Computed values

Formula & System & Theory & Remark & Result \\
\hline
C replacing O, with added H, close to the interface of the a-SiO2/a-InGaZnO4 heterostructure, model no. 2 & 1.7 Å into the a-SiO2 from interface 1 & HISS & one site in one model; not checked against measurements & binding energy (positive if bound) relative to a free H atom (charge +1 before and after) 4.04 eV; binding energy (positive if bound) relative to a free H atom (charge 0 before and after) 4.57 eV; binding energy (positive if bound) relative to a free H atom (Fermi level at mid-gap of amorphous InGaZnO4) 3.62 eV; binding energy (positive if bound) relative to a free H atom (Fermi level at the CBM of amorphous InGaZnO4) 4.37 eV \\
oxygen vacancy with incorporated hydrogen near the interface between amorphous Al2O3 and the amorphous InGaZnO4 beneath it & 1.2 Å into the a-Al2O3 from interface 1 & hybrid DFT (HSE06) & one site in one model; includes a wider rearrangement of the stack; the passivant doesn't stay bonded at the defect; not checked against measurements & binding energy (positive if bound) relative to a free H atom (charge +1 before and after) 3.62 eV \\